Relaxed structures from a DFT study of these cases, among others:
- a bilayer of ZrSSe (Se-Zr-S from the bottom) on PtSe2 in AbC AcB stacking; sites lettered from the bottom, anions in capitals, strained to a common lattice
- a bilayer of ZrSSe (Se-Zr-S from the bottom) on PtSe2 in AbC BaC stacking; sites lettered from the bottom, anions in capitals, strained to a common lattice
- a bilayer of ZrSSe (Se-Zr-S from the bottom) on PtSe2 midway between AbC AcB and AbC BaC stacking; sites lettered from the bottom, anions in capitals, strained to a common lattice
- a bilayer of ZrSSe (Se-Zr-S from the bottom) on PtSe2 in AbC CbA stacking; sites lettered from the bottom, anions in capitals, strained to a common lattice
- a bilayer of ZrSSe (Se-Zr-S from the bottom) on PtSe2 sliding from AbC AcB to AbC BaC stacking; sites lettered from the bottom, anions in capitals, strained to a common lattice
- a bilayer of ZrSSe (Se-Zr-S from the bottom) on PtSe2 with its upper layer shifted 1/6 of the cell's long diagonal from AbC CbA stacking; sites lettered from the bottom, anions in capitals, strained to a common lattice
- a bilayer of ZrSSe (Se-Zr-S from the bottom) on PtSe2 with its upper layer shifted 5/12 of the cell's long diagonal from AbC CbA stacking; sites lettered from the bottom, anions in capitals, strained to a common lattice
- a bilayer of ZrSSe (Se-Zr-S from the bottom) on PtSe2 with its upper layer shifted 7/12 of the cell's long diagonal from AbC CbA stacking; sites lettered from the bottom, anions in capitals, strained to a common lattice

They can include metastable forms, forms that only their symmetry keeps from distorting, and reference structures, such as a clean host or a free molecule. Many lattices were held, and may come from another functional.

A free-standing sheet (1 Pt, 1 S, 3 Se and 1 Zr atoms), relaxed in r2SCAN+rVV10:
6
Lattice="3.2119 -1.8544 0 3.2119 1.8544 0 0 0 23" pbc="T T F"
Se 0 0 6.799
Pt 2.141 0 8.114
Se 4.283 0 9.429
Se 4.283 0 13.172
Zr 2.141 0 14.801
S 0 0 16.202

A free-standing sheet (1 Pt, 1 S, 3 Se and 1 Zr atoms), relaxed in r2SCAN+rVV10 with the layers' lateral shift held:
6
Lattice="3.2119 -1.8544 0 3.2119 1.8544 0 0 0 23" pbc="T T F"
Se 0.001 0 6.926
Pt 2.143 0 8.242
Se 4.28 0 9.556
Se 5.357 0 13.044
Zr 3.209 0 14.674
S 1.07 0 16.075

A free-standing sheet (1 Pt, 1 S, 3 Se and 1 Zr atoms), relaxed in r2SCAN+rVV10:
6
Lattice="3.2119 -1.8544 0 3.2119 1.8544 0 0 0 23" pbc="T T F"
Se 0 0 7.098
Pt 2.141 0 8.415
Se 4.283 0 9.727
Se 0 0 12.87
Zr 4.283 0 14.504
S 2.141 0 15.903

A free-standing sheet (1 Pt, 1 S, 3 Se and 1 Zr atoms), relaxed in r2SCAN+rVV10 with the layers' lateral shift held:
6
Lattice="3.2119 -1.8544 0 3.2119 1.8544 0 0 0 23" pbc="T T F"
Se 0 0 7.07
Pt 2.14 0 8.387
Se 4.284 0 9.699
Se 0.534 0 12.898
Zr 4.818 0 14.531
S 2.677 0 15.931

A free-standing sheet (1 Pt, 1 S, 3 Se and 1 Zr atoms), relaxed in r2SCAN+rVV10 with the layers' lateral shift held:
6
Lattice="3.2119 -1.8544 0 3.2119 1.8544 0 0 0 23" pbc="T T F"
Se 0.001 0 7.061
Pt 2.14 0 8.377
Se 4.283 0 9.691
Se 1.071 0 12.908
Zr 5.352 0 14.54
S 3.212 0 15.94

A free-standing sheet (1 Pt, 1 S, 3 Se and 1 Zr atoms), relaxed in r2SCAN+rVV10 with the layers' lateral shift held:
6
Lattice="3.2119 -1.8544 0 3.2119 1.8544 0 0 0 23" pbc="T T F"
Se 0.001 0 7.094
Pt 2.141 0 8.41
Se 4.281 0 9.724
Se 1.608 0 12.875
Zr 5.887 0 14.507
S 3.747 0 15.907

A free-standing sheet (1 Pt, 1 S, 3 Se and 1 Zr atoms), relaxed in r2SCAN+rVV10:
6
Lattice="3.2119 -1.8544 0 3.2119 1.8544 0 0 0 23" pbc="T T F"
Se 0 0 7.126
Pt 2.141 0 8.442
Se 4.283 0 9.756
Se 2.141 0 12.842
Zr 0 0 14.475
S 4.283 0 15.875

A free-standing sheet (1 Pt, 1 S, 3 Se and 1 Zr atoms), relaxed in r2SCAN+rVV10 with the layers' lateral shift held:
6
Lattice="3.2119 -1.8544 0 3.2119 1.8544 0 0 0 23" pbc="T T F"
Se 6.422 0 6.935
Pt 2.14 0 8.251
Se 4.285 0 9.566
Se 3.207 0 13.034
Zr 1.074 0 14.664
S 5.354 0 16.065

A free-standing sheet (1 Pt, 1 S, 3 Se and 1 Zr atoms), relaxed in rev-vdW-DF2:
6
Lattice="3.2154 -1.8564 0 3.2154 1.8564 0 0 0 23" pbc="T T F"
Se 0 0 6.826
Pt 2.144 0 8.157
Se 4.287 0 9.488
Se 4.287 0 13.13
Zr 2.144 0 14.774
S 0 0 16.175

A free-standing sheet (1 Pt, 1 S, 3 Se and 1 Zr atoms), relaxed in rev-vdW-DF2 with the layers' lateral shift held:
6
Lattice="3.2154 -1.8564 0 3.2154 1.8564 0 0 0 23" pbc="T T F"
Se 0.001 0 6.956
Pt 2.146 0 8.289
Se 4.284 0 9.619
Se 5.363 0 12.998
Zr 3.212 0 14.643
S 1.071 0 16.044

A free-standing sheet (1 Pt, 1 S, 3 Se and 1 Zr atoms), relaxed in rev-vdW-DF2:
6
Lattice="3.2154 -1.8564 0 3.2154 1.8564 0 0 0 23" pbc="T T F"
Se 0 0 7.133
Pt 2.144 0 8.467
Se 4.287 0 9.794
Se 0 0 12.818
Zr 4.287 0 14.47
S 2.144 0 15.867

A free-standing sheet (1 Pt, 1 S, 3 Se and 1 Zr atoms), relaxed in rev-vdW-DF2 with the layers' lateral shift held:
6
Lattice="3.2154 -1.8564 0 3.2154 1.8564 0 0 0 23" pbc="T T F"
Se 0 0 7.106
Pt 2.142 0 8.439
Se 4.288 0 9.767
Se 0.534 0 12.846
Zr 4.824 0 14.496
S 2.68 0 15.895

A free-standing sheet (1 Pt, 1 S, 3 Se and 1 Zr atoms), relaxed in rev-vdW-DF2 with the layers' lateral shift held:
6
Lattice="3.2154 -1.8564 0 3.2154 1.8564 0 0 0 23" pbc="T T F"
Se 0.001 0 7.09
Pt 2.143 0 8.423
Se 4.287 0 9.752
Se 1.072 0 12.862
Zr 5.358 0 14.511
S 3.216 0 15.911

A free-standing sheet (1 Pt, 1 S, 3 Se and 1 Zr atoms), relaxed in rev-vdW-DF2 with the layers' lateral shift held:
6
Lattice="3.2154 -1.8564 0 3.2154 1.8564 0 0 0 23" pbc="T T F"
Se 0.001 0 7.123
Pt 2.144 0 8.455
Se 4.286 0 9.785
Se 1.61 0 12.829
Zr 5.893 0 14.478
S 3.751 0 15.878

A free-standing sheet (1 Pt, 1 S, 3 Se and 1 Zr atoms), relaxed in rev-vdW-DF2:
6
Lattice="3.2154 -1.8564 0 3.2154 1.8564 0 0 0 23" pbc="T T F"
Se 0 0 7.153
Pt 2.144 0 8.486
Se 4.287 0 9.816
Se 2.144 0 12.798
Zr 0 0 14.448
S 4.287 0 15.847

A free-standing sheet (1 Pt, 1 S, 3 Se and 1 Zr atoms), relaxed in rev-vdW-DF2 with the layers' lateral shift held:
6
Lattice="3.2154 -1.8564 0 3.2154 1.8564 0 0 0 23" pbc="T T F"
Se 6.429 0 6.965
Pt 2.142 0 8.297
Se 4.29 0 9.628
Se 3.211 0 12.989
Zr 1.076 0 14.635
S 5.36 0 16.036

A free-standing sheet (1 Pt, 1 S, 3 Se and 1 Zr atoms), relaxed in optB86b-vdW:
6
Lattice="3.212 -1.8544 0 3.212 1.8544 0 0 0 23" pbc="T T F"
Se 0 0 6.823
Pt 2.141 0 8.155
Se 4.283 0 9.488
Se 4.283 0 13.129
Zr 2.141 0 14.774
S 0 0 16.178

A free-standing sheet (1 Pt, 1 S, 3 Se and 1 Zr atoms), relaxed in optB86b-vdW with the layers' lateral shift held:
6
Lattice="3.212 -1.8544 0 3.212 1.8544 0 0 0 23" pbc="T T F"
Se 0.001 0 6.952
Pt 2.143 0 8.286
Se 4.28 0 9.617
Se 5.357 0 12.998
Zr 3.209 0 14.645
S 1.07 0 16.048

A free-standing sheet (1 Pt, 1 S, 3 Se and 1 Zr atoms), relaxed in optB86b-vdW:
6
Lattice="3.212 -1.8544 0 3.212 1.8544 0 0 0 23" pbc="T T F"
Se 0 0 7.126
Pt 2.141 0 8.462
Se 4.283 0 9.79
Se 0 0 12.821
Zr 4.283 0 14.474
S 2.141 0 15.874

A free-standing sheet (1 Pt, 1 S, 3 Se and 1 Zr atoms), relaxed in optB86b-vdW with the layers' lateral shift held:
6
Lattice="3.212 -1.8544 0 3.212 1.8544 0 0 0 23" pbc="T T F"
Se 0 0 7.1
Pt 2.14 0 8.435
Se 4.284 0 9.764
Se 0.534 0 12.849
Zr 4.819 0 14.499
S 2.677 0 15.9

A free-standing sheet (1 Pt, 1 S, 3 Se and 1 Zr atoms), relaxed in optB86b-vdW with the layers' lateral shift held:
6
Lattice="3.212 -1.8544 0 3.212 1.8544 0 0 0 23" pbc="T T F"
Se 0.001 0 7.085
Pt 2.141 0 8.419
Se 4.282 0 9.749
Se 1.071 0 12.864
Zr 5.353 0 14.514
S 3.212 0 15.916

A free-standing sheet (1 Pt, 1 S, 3 Se and 1 Zr atoms), relaxed in optB86b-vdW with the layers' lateral shift held:
6
Lattice="3.212 -1.8544 0 3.212 1.8544 0 0 0 23" pbc="T T F"
Se 0.001 0 7.118
Pt 2.141 0 8.452
Se 4.281 0 9.783
Se 1.608 0 12.831
Zr 5.887 0 14.481
S 3.747 0 15.883

A free-standing sheet (1 Pt, 1 S, 3 Se and 1 Zr atoms), relaxed in optB86b-vdW:
6
Lattice="3.212 -1.8544 0 3.212 1.8544 0 0 0 23" pbc="T T F"
Se 0 0 7.148
Pt 2.141 0 8.482
Se 4.283 0 9.814
Se 2.141 0 12.8
Zr 0 0 14.451
S 4.283 0 15.852

A free-standing sheet (1 Pt, 1 S, 3 Se and 1 Zr atoms), relaxed in optB86b-vdW with the layers' lateral shift held:
6
Lattice="3.212 -1.8544 0 3.212 1.8544 0 0 0 23" pbc="T T F"
Se 6.422 0 6.961
Pt 2.14 0 8.294
Se 4.286 0 9.626
Se 3.207 0 12.99
Zr 1.074 0 14.637
S 5.354 0 16.04

A free-standing sheet (1 Pt, 1 S, 3 Se and 1 Zr atoms), relaxed in LDA:
6
Lattice="3.1768 -1.8341 0 3.1768 1.8341 0 0 0 23" pbc="T T F"
Se 0 0 6.921
Pt 2.118 0 8.223
Se 4.236 0 9.526
Se 4.236 0 13.072
Zr 2.118 0 14.695
S 0 0 16.08

A free-standing sheet (1 Pt, 1 S, 3 Se and 1 Zr atoms), relaxed in LDA with the layers' lateral shift held:
6
Lattice="3.1768 -1.8341 0 3.1768 1.8341 0 0 0 23" pbc="T T F"
Se 0 0 7.058
Pt 2.12 0 8.361
Se 4.234 0 9.663
Se 5.297 0 12.933
Zr 3.175 0 14.559
S 1.059 0 15.942

A free-standing sheet (1 Pt, 1 S, 3 Se and 1 Zr atoms), relaxed in LDA:
6
Lattice="3.1768 -1.8341 0 3.1768 1.8341 0 0 0 23" pbc="T T F"
Se 0 0 7.254
Pt 2.118 0 8.56
Se 4.236 0 9.859
Se 0 0 12.732
Zr 4.236 0 14.367
S 2.118 0 15.745

A free-standing sheet (1 Pt, 1 S, 3 Se and 1 Zr atoms), relaxed in LDA with the layers' lateral shift held:
6
Lattice="3.1768 -1.8341 0 3.1768 1.8341 0 0 0 23" pbc="T T F"
Se 0.001 0 7.225
Pt 2.116 0 8.53
Se 4.237 0 9.83
Se 0.528 0 12.762
Zr 4.766 0 14.395
S 2.648 0 15.775

A free-standing sheet (1 Pt, 1 S, 3 Se and 1 Zr atoms), relaxed in LDA with the layers' lateral shift held:
6
Lattice="3.1768 -1.8341 0 3.1768 1.8341 0 0 0 23" pbc="T T F"
Se 0.001 0 7.208
Pt 2.117 0 8.512
Se 4.235 0 9.814
Se 1.059 0 12.779
Zr 5.294 0 14.411
S 3.177 0 15.792

A free-standing sheet (1 Pt, 1 S, 3 Se and 1 Zr atoms), relaxed in LDA with the layers' lateral shift held:
6
Lattice="3.1768 -1.8341 0 3.1768 1.8341 0 0 0 23" pbc="T T F"
Se 0.001 0 7.242
Pt 2.118 0 8.546
Se 4.234 0 9.849
Se 1.59 0 12.745
Zr 5.822 0 14.377
S 3.706 0 15.758

A free-standing sheet (1 Pt, 1 S, 3 Se and 1 Zr atoms), relaxed in LDA:
6
Lattice="3.1768 -1.8341 0 3.1768 1.8341 0 0 0 23" pbc="T T F"
Se 0 0 7.274
Pt 2.118 0 8.577
Se 4.236 0 9.881
Se 2.118 0 12.712
Zr 0 0 14.346
S 4.236 0 15.727

A free-standing sheet (1 Pt, 1 S, 3 Se and 1 Zr atoms), relaxed in LDA with the layers' lateral shift held:
6
Lattice="3.1768 -1.8341 0 3.1768 1.8341 0 0 0 23" pbc="T T F"
Se 6.353 0 7.07
Pt 2.116 0 8.373
Se 4.238 0 9.675
Se 3.174 0 12.921
Zr 1.062 0 14.547
S 5.295 0 15.931

A free-standing sheet (1 Pt, 1 S, 3 Se and 1 Zr atoms), relaxed in r2SCAN+rVV10 with the layers' lateral shift held:
6
Lattice="3.2119 -1.8544 0 3.2119 1.8544 0 0 0 23" pbc="T T F"
Se 3.212 1.853 7.006
Pt 2.141 -0.002 8.322
Se 4.283 0.004 9.636
Se 1.071 0.459 12.963
Zr 5.352 0.467 14.594
S 3.212 0.465 15.994
